Q: What does DD-r2SCANH with spin-orbit coupling give for Ba8Hf3Nb4O24 (P-3m1)?
A: The DD-r²SCANH direct–fundamental gap difference Eg,dir − Eg is 0.00 eV.

Task: estimate the DD-r2SCANH with spin-orbit coupling result for SrAuF (P4/nmm).
Answer: DD-r²SCANH direct–fundamental gap difference Eg,dir − Eg 0.03 eV